rev-vdW-DF2 predicts that Rh(cod)Cp adsorbed on Rh(211) precovered with 1.1 (Cp) per nm² (1.78 nm² cell, cod: 1,5-cyclooctadiene) has a total net Bader charge summed over the adsorbate atoms of -0.32 e, a ΔΦ_ads of -0.50 eV and a top harmonic vibrational frequency of the adsorbed species of 3040 1/cm. r2SCAN+rVV10 predicts that a loss peak (mostly the O-H stretch of weakly hydrogen-bonded OH bonded to Si; the lower in wavenumber of 2 such) in the infrared difference spectrum (after less before, reacting groups only, field normal to the surface, 20 cm-1 line width) of the step O-H* + BCl3 → O-BCl2* + HCl on Q³ α-cristobalite SiO2(101) surface (4.9 SiOH nm⁻²) (1.6 nm² cell) (remark: not checked against measurements; the product may have lower forms) has an equivalent single-line IR intensity of the bleach (peak-height basis, per cell) of 1.0 km/mol. r²SCAN gives F bound to the B vacancy in TiB2 in No. 191 (F next to 3 Ti and 4 B, including the vacancy's formation, F taken from HF with release of H2, removed B referred to the pure element) (remark: not checked against measurements) a solution energy without ZPE correction of 6.27 eV and a zero-point-corrected energy of solution ΔE_sol of 6.24 eV. r²SCAN predicts that copper at the coincidence-lattice interface between Mo(110) and the N-terminated (000-1) face of wurtzite-structure AlN (most stable site, one solute atom per 0.84 nm², matched at 6:5 surface cells, rotated by 19.5°, AlN strained by 1.4% and -0.6%) (remark: an idealized interface, with no sites tried inside the AlN) has a distance between the copper solute and its closest molybdenum neighbor of 2.55 Å, a distance between the copper solute and its closest nitrogen neighbor of 2.63 Å, a distance between the copper solute and its closest aluminum neighbor of 2.86 Å, a Bader charge of the copper solute of -0.21 e, a Hirshfeld magnetic moment on the Cu solute atom of 0.00 μ_B and a copper solute atomic volume from Voronoi analysis of 15.1 Å^3. harmonic transition-state theory on RPBE//rev-vdW-DF2 predicts that the reaction AlH2(Me-amd)* → AlH2* + Me-amd* on Al-terminated NiAl(100) (Me-amd: N,N'-dimethylacetamidinate) (remark: the barrier may be far too high, as the path may not begin at the reactant's lowest pose) has a log10 of the rate constant of the forward reaction in s⁻¹ at 200 °C of 8.0, a log10 of the rate constant of the forward reaction in s⁻¹ at 300 °C of 9.1, a log10 of the rate constant of the forward reaction in s⁻¹ at 400 °C of 9.9, a log₁₀(k_−1/s⁻¹), reverse step, per site with θ = 1 for each reacting adsorbate, T = 300 °C of 7.3 and a reactive sticking coefficient at 300 °C (log10) of 0.0. r²SCAN predicts that an O atom (bonded to 2 Ga; to 2 Ga and 1 Zn without the defect; 1.68 Å from the defect) at interstitial H (charge +1; as a hydroxyl; nearest metals Ga at 2.3 Å, Ga at 2.4 Å, Ga at 2.6 Å, Ga at 3.3 Å and Ga at 3.3 Å) in amorphous ternary oxide containing gallium and zinc in a mole ratio of 2 to 1 (remark: not checked against measurements; a learned potential made the glass; without the cell's charged background, about 0.2 eV higher per unit of positive charge; with the core hole its sign may differ) has an initial-state O 1s binding energy relative to the average for oxygen in the defect-free film of -0.56 eV and an initial-state O 1s core-level shift (CLS) from the same atom's binding energy in the pristine structure of -0.19 eV. r2SCAN on r2SCAN+rVV10 geometries gives the adsorbed product of the step O-H* + InMe3 → O-InMe2* + CH4 on (-111)-oriented monoclinic HfO2 after surface hydroxylation (2.3 × 10¹⁴ terminal and 2.3 × 10¹⁴ bridging OH groups/cm²) (coverage 0.76 per nm²) (remark: the product may have lower forms) a ΔVL on adsorption with respect to the adsorbate-free substrate of -0.25 eV. PBEsol on r2SCAN geometries predicts that Nb migration by the vacancy mechanism in RhAl in Pm-3m (on Al's site, paired with a vacancy of Al) (remark: not checked against measurements) has an impurity–vacancy binding energy (positive if attractive) of 0.19 eV. r²SCAN gives an O atom (bonded to 1 In and 3 Ga at 1.86 to 2.65 Å) in amorphous In-Ga oxide (In:Ga = 2:1) (defect-free, quenched sample 4) (remark: such values missed their lab check; a learned potential made the glass) a ¹⁷O quadrupolar coupling constant C_Q of 5.10 MHz and an EFG asymmetry parameter η of 0.14. r2SCAN + Kubo-Greenwood on PBEsol geometries predicts that F randomly substituted for W in W in No. 229 (3.0 per 100 lattice sites, atoms at rest, averaged over directions) (remark: spin-orbit coupling, which is left out, would probably raise it; many defects may have changed form on relaxing) has a residual (zero-temperature) resistivity of 42.9 uOhm cm and a specific residual resistivity of the defects ρ0/c of 14 μΩ cm per % of sites. PBEsol gives monoclinic (P21/c) ZrO2 with Si on 3.12% of the cation sites and Ti on 3.12% of the cation sites (stress-free, one quasi-random Zr30SiTiO64 cell) a one third of the trace of the static dielectric tensor at fixed strain of 20.9, a smallest principal static relative permittivity, strain-clamped of 17.1, an intermediate principal static dielectric constant (strain-clamped) of 21.4 and a highest principal static relative permittivity at constant strain of 24.2. BEEF-vdW on rev-vdW-DF2 geometries gives an ordered monolayer of the amine C8H19N (R-NH2 → RNH2*, R = octyl) on unmodified silver (111) (3.97 molecules per nm², 2 per cell) (remark: not checked against measurements) a work function of the bare surface of 4.64 eV.